Computed values

orthorhombic TiPd4Zn3 [Pmma] by DFT (r2SCAN) => reflectance (450 nm) 54 %, reflectance (550 nm) 57 %, reflectance (633 nm) 55 %, reflectance (650 nm) 54 %